Calculated properties

Q: What does RPBE//r²SCAN+rVV10 give for the etch reaction Co(s) + HCOOH(g) → Co(HCOO)(g) + 0.5 H2(g) of bulk Co (P63/mmc) (remark: only r2SCAN+rVV10 has a lab check's verdict)?
A: The overall reaction energy per atom removed is 3.33 eV.

Task: estimate the HSE06-D3(BJ)//r²SCAN+rVV10 result for the reaction Al* + 3 F* + 2 HCOOH(g) → Al vacancy + AlF(HCOO)2(g) + 2 HF(g) at a top Al atom (originally bonded to 5 F) on amorphous AlF₃ (1.39 nm² cell) (remark: r2SCAN+rVV10 missed its lab check on which materials etch; one site of one small amorphous model).
Answer: overall reaction energy per atom removed 3.71 eV

Task: estimate the ωB97M-V//r²SCAN+rVV10 result for the etch reaction ScF3(s) + PMe3(g) → ScF3(PMe3)(g) of bulk ScF3 (Pm-3m) (remark: only r2SCAN+rVV10 has a lab check's verdict).
Answer: overall reaction energy per atom removed 2.49 eV

Q: What does r²SCAN+rVV10 give for the reaction Ni* + 2 Cl* + 2 HCOOH(g) → Ni vacancy + Ni(HCOO)2(g) + 2 HCl(g) at a top Ni atom (originally bonded to 5 Cl) on (10-14) surface of NiCl₂ (1.44 nm² cell) (remark: this method missed its lab check on which materials etch; another spin state is close in energy)?
A: The overall reaction energy per atom removed is 3.76 eV.

Q: What does ωB97M-V//r²SCAN+rVV10 give for the etch reaction MgF2(s) + H2(g) → MgHF(g) + HF(g) of solid MgF₂ (P42/mnm) (remark: only r2SCAN+rVV10 has a lab check's verdict)?
A: The overall reaction energy per atom removed is 5.73 eV.

Q: What does HSE06-D3(BJ)//r²SCAN+rVV10 give for the reaction Al* + 3 F* + 3 SiCl4(g) → Al vacancy + AlCl3(g) + 3 SiFCl3(g) at a top Al atom (originally bonded to 3 F and 3 O) on surface-fluorinated α-Al₂O₃(0001), 10.2 F nm⁻² (in a rebuilt form of the surface, 1.37 nm² cell) (remark: r2SCAN+rVV10 missed its lab check on which materials etch; the starting site has a lower form; the surface has many rebuilt forms, and lower ones may exist)?
A: The overall reaction energy per atom removed is 3.70 eV.

Q: What does HSE06-D3(BJ)//r²SCAN+rVV10 give for the reaction Al* + 3 F* + 3 Ga(NMe2)3(g) → Al vacancy + Al(NMe2)3(g) + 3 GaF(NMe2)2(g) at a top Al atom (originally bonded to 4 F and 2 O) on amorphous AlOF (in a rebuilt form of the surface, 1.39 nm² cell) (remark: r2SCAN+rVV10 missed its lab check on which materials etch; one site of one small amorphous model)?
A: The overall reaction energy per atom removed is 6.21 eV.

Task: estimate the RPBE//r²SCAN+rVV10 result for the reaction Ga* + 3 H(Me2amd)(g) → Ga vacancy holding 3 H + Ga(Me2amd)3(g) (Me2amd = N,N'-dimethylacetamidinate) at a top Ga atom (originally bonded to 3 O) on clean β-Ga₂O₃(010) (1.37 nm² cell) (remark: r2SCAN+rVV10 missed its lab check on which materials etch; the surface is metastable, as it has a lower form).
Answer: overall reaction energy per atom removed -2.05 eV

Q: What does HSE06-D3(BJ)//r²SCAN+rVV10 give for the reaction Zr* + 4 F* + 2 Sn(acac)2(g) → ZrF2(acac)2(g) + 2 SnF(acac)(g) at the added Zr atom (originally bonded to 6 F) on β-ZrF₄(100) with one ZrF₄ adunit (1.54 nm² cell) (remark: r2SCAN+rVV10 missed its lab check on which materials etch)?
A: The overall reaction energy per atom removed is 0.75 eV.

Q: What does HSE06-D3(BJ)//r²SCAN+rVV10 give for the reaction Hf* + 4 F* + C2H6(g) → Hf vacancy + HfF3(C2H5)(g) + HF(g) at a top Hf atom (originally bonded to 6 F) on amorphous HfF₄ (1.39 nm² cell) (remark: r2SCAN+rVV10 missed its lab check on which materials etch; one site of one small amorphous model)?
A: The overall reaction energy per atom removed is 4.96 eV.

Q: What does r²SCAN+rVV10 give for the reaction Hf* + 4 F* + 2 NH3(g) → Hf vacancy + HfF2(NH2)2(g) + 2 HF(g) at a top Hf atom (originally bonded to already come out onto the surface, 6.3 Å from its site, and has 6 F) on surface-fluorinated monoclinic HfO₂(-111) (F coverage: 18.3 atoms/nm²) (in a rebuilt form of the surface, 1.31 nm² cell) (remark: this method missed its lab check on which materials etch; the surface has many rebuilt forms, and lower ones may exist; the surface is metastable, as it has a lower form)?
A: The overall reaction energy per atom removed is 5.27 eV.

Q: What does r²SCAN+rVV10 give for the reaction In* + 3 F* + Hhfac(g) → In vacancy + InF2(hfac)(g) + HF(g) at a top In atom (originally bonded to 3 O and 3 F) on fluorinated bixbyite In2O3(111), with 3.4 F per nm² (1.78 nm² cell) (remark: this method missed its lab check on which materials etch)?
A: The overall reaction energy per atom removed is 5.84 eV.

Q: What does r²SCAN+rVV10 give for the etch reaction LaF3(s) + 3 HI(g) → LaI3(g) + 3 HF(g) of solid LaF₃ (P-3c1)?
A: The overall reaction energy per atom removed is 4.79 eV.

Task: estimate the r²SCAN+rVV10 result for the etch reaction InF3(s) + 2 HNMe2(g) → InF(NMe2)2(g) + 2 HF(g) of solid InF₃ (R-3c).
Answer: overall reaction energy per atom removed 4.63 eV

Task: estimate the RPBE//r²SCAN+rVV10 result for the reaction Ca* + 2 F* + SiCl4(g) → Ca vacancy + CaFCl(g) + SiFCl3(g) at a top Ca atom (originally bonded to 7 F) on (111) surface of CaF₂ (1.52 nm² cell) (remark: r2SCAN+rVV10 missed its lab check on which materials etch).
Answer: overall reaction energy per atom removed 4.09 eV

Q: What does RPBE//r²SCAN+rVV10 give for the reaction Zr* + 4 F* + 4 HNMe2(g) → Zr vacancy + Zr(NMe2)4(g) + 4 HF(g) at a top Zr atom (originally bonded to already come out onto the surface, 6.4 Å from its site, and has 6 F) on fluorinated monoclinic ZrO2(-111), with 18.0 F per nm² (in a rebuilt form of the surface, 1.33 nm² cell) (remark: r2SCAN+rVV10 missed its lab check on which materials etch; the surface has many rebuilt forms, and lower ones may exist; the surface is metastable, as it has a lower form)?
A: The overall reaction energy per atom removed is 6.24 eV.

Task: estimate the RPBE//r²SCAN+rVV10 result for the reaction Ga* + 3 F* + 2 Sn(acac)2(g) → Ga vacancy + GaF(acac)2(g) + 2 SnF(acac)(g) at a top Ga atom (originally bonded to 5 F) on GaF₃(01-12), fivefold site (2.01 nm² cell) (remark: r2SCAN+rVV10 missed its lab check on which materials etch).
Answer: overall reaction energy per atom removed 0.70 eV

Q: What does RPBE//r²SCAN+rVV10 give for the reaction Ti* + 4 F* + 3 HCl(g) → Ti vacancy + TiFCl3(g) + 3 HF(g) at a top Ti atom (originally bonded to 4 O and 2 F) on fluorinated anatase TiO₂(101) at 10.3 F/nm² (1.16 nm² cell) (remark: r2SCAN+rVV10 missed its lab check on which materials etch)?
A: The overall reaction energy per atom removed is 1.93 eV.

Task: estimate the r²SCAN+rVV10 result for the reaction Zn* + 2 F* + NH3(g) → Zn vacancy + ZnF2(NH3)(g) at a top Zn atom (originally bonded to 4 F and 1 O) on F-terminated wurtzite ZnO(10-10) with 11.9 F/nm² (1.34 nm² cell) (remark: not checked against measurements; the surface is metastable, as it has a lower form).
Answer: overall reaction energy per atom removed 1.78 eV

Q: What does r²SCAN+rVV10 give for the reaction Zr* + 4 F* + pyridine(g) → ZrF4(py)(g) (py = pyridine) at the added Zr atom (originally bonded to 6 F) on β-ZrF₄(100) with one ZrF₄ adunit (1.54 nm² cell) (remark: not checked against measurements)?
A: The overall reaction energy per atom removed is 0.90 eV.

Task: estimate the rev-vdW-DF2//r²SCAN+rVV10 result for the reaction Co* + 2 Cl* + CH4(g) → CoCl(CH3)(g) + HCl(g) at the added Co atom (originally bonded to 4 Cl) on CoCl₂(10-14) with an extra CoCl₂ formula unit (1.49 nm² cell) (remark: r2SCAN+rVV10 missed its lab check on which materials etch; its electronic state is in doubt).
Answer: overall reaction energy per atom removed 3.15 eV

Task: estimate the HSE06-D3(BJ)//r²SCAN+rVV10 result for the reaction Sn* + 4 F* + 4 Sn(acac)2(g) → Sn vacancy + Sn(acac)4(g) + 4 SnF(acac)(g) at a top Sn atom (originally bonded to 6 F) on (001) surface of SnF₄ (1.65 nm² cell) (remark: r2SCAN+rVV10 missed its lab check on which materials etch).
Answer: overall reaction energy per atom removed 3.61 eV

Q: What does RPBE//r²SCAN+rVV10 give for the reaction Cu* + 2 CH3COOH(g) → Cu(CH3COO)2(g) + H2(g) at the added Cu atom (originally bonded to 3 Cu) on adatom on Cu(111) (1.37 nm² cell) (remark: not checked against measurements)?
A: The overall reaction energy per atom removed is 0.74 eV.

Q: What does HSE06-D3(BJ)//r²SCAN+rVV10 give for the etch reaction CuCl2(s) + PMe3(g) → CuCl2(PMe3)(g) of solid CuCl₂ (C2/m) (remark: only r2SCAN+rVV10 has a lab check's verdict)?
A: The overall reaction energy per atom removed is 0.21 eV.

Q: What does HSE06-D3(BJ)//r²SCAN+rVV10 give for the reaction Li* + F* + HCl(g) → Li vacancy + LiCl(g) + HF(g) at a top Li atom (originally bonded to 5 F) on (100) surface of LiF (1.18 nm² cell) (remark: r2SCAN+rVV10 missed its lab check on which materials etch)?
A: The overall reaction energy per atom removed is 3.81 eV.

Task: estimate the HSE06-D3(BJ)//r²SCAN+rVV10 result for the reaction Mg* + 2 Cl* + 2 H2(g) → Mg vacancy + MgH2(g) + 2 HCl(g) at a top Mg atom (originally bonded to 5 Cl) on (10-14) surface of MgCl₂ (1.56 nm² cell) (remark: r2SCAN+rVV10 missed its lab check on which materials etch).
Answer: overall reaction energy per atom removed 7.16 eV

Task: estimate the HSE06-D3(BJ)//r²SCAN+rVV10 result for the reaction Mn* + 2 Cl* + 2 PMe3(g) → Mn vacancy + MnCl2(PMe3)2(g) at a top Mn atom (originally bonded to 5 Cl) on (10-14) surface of MnCl₂ (1.58 nm² cell) (remark: not checked against measurements).
Answer: overall reaction energy per atom removed 0.77 eV

Q: What does ωB97M-V//r²SCAN+rVV10 give for the etch reaction NiF2(s) + 2 HCl(g) → NiCl2(g) + 2 HF(g) of solid NiF₂ (P42/mnm) (remark: only r2SCAN+rVV10 has a lab check's verdict)?
A: The overall reaction energy per atom removed is 2.41 eV.